1. ZnGaON [Pmc2_1]: HSE06 hybrid DFT theoretical band gap 1.79 eV